Task: estimate the PET-OMat-S (machine-learned potential) result for BaInP (Pnma).
Answer: formation energy per atom -0.76 eV atom⁻¹

Q: What does PET-OMat-S+D3(BJ) (machine-learned potential) give for ZrBr2I2 (C2/c)?
A: The formation energy per atom is -1.48 eV atom⁻¹.

Task: estimate the SevenNet-l3i5 (machine-learned potential) result for Rh2NiAl4 (R-3m).
Answer: formation energy per atom -0.85 eV atom⁻¹

Q: What does SevenNet-l3i5 (machine-learned potential) give for AlGa3N3P (Pm)?
A: The formation energy per atom is -0.43 eV atom⁻¹.